Simulation summary

Ga3ZnBa6 (P21/m, monoclinic)
functional: r²SCAN
N(E_F): 0.66 per eV per atom

AlFe5 (C2/m, monoclinic)
functional: r²SCAN
remark: metallic, and in good metals electrons carry most of the heat
bulk modulus divided by modulus of rigidity: 1.83
longitudinal sound velocity: 6.25 km/s
shear-wave speed c_s: 3.51 km/s
average sound velocity: 3.91 km/s
Debye temp.: 509 K
glass limit of κ_lat: 1.4 W/m·K

ZnFeSc4 (C2/c, monoclinic)
functional: r²SCAN
remark: elastically unstable
C44: 5.1 GPa
C55: 31.4 GPa
C66: 6.4 GPa
C15: 7.7 GPa
C25: -0.9 GPa
C35: -11.6 GPa

ZnNi5Sc6 (Cmmm, orthorhombic)
functional: r²SCAN
electron occupation of the 3d subshell per scandium atom: 2.0
centre of gravity of the occupied Sc 3d states with respect to the Fermi energy: -2.07 eV
electron occupation of the 3d subshell per nickel atom: 8.9
centre of gravity of the occupied Ni 3d states with respect to the Fermi energy: -2.07 eV
electron occupation of the 3d subshell per zinc atom: 9.9
centre of gravity of the occupied Zn 3d states with respect to the Fermi energy: -7.52 eV

PtNi3Y2P4 (P-4m2, tetragonal)
functional: r²SCAN
electron occupation of the 3p subshell per phosphorus atom: 3.7
centre of gravity of the occupied P 3p states with respect to the Fermi energy: -5.07 eV

Ru2Tl4OCl10 (I4/mmm, tetragonal)
functional: r2SCAN+rVV10
splitting between the top valence band and the next same-spin band: 0.35 eV

rutile-like CoC4N6
functional: r²SCAN
magnetisation μ_0M: 0.22 T

Cu4NaSb2 (R-3m, rhombohedral), 121Sb Mössbauer spectrum
functional: r²SCAN
Sb IS vs. InSb: 0.55 mm/s
quadrupolar coupling constant at the Sb nucleus: 1.91 mm/s
principal EFG component V_zz at the Sb site: -4.36 ×10²¹ V/m²
EFG asymmetry parameter η at the Sb site: 0.00